Calculated properties

AlFe7 (C2/m), (001) face by r2SCAN -> surface energy 2.49 J/m²
FeScC (P42/mmc), (201) face by r2SCAN -> surface energy 1.89 J/m²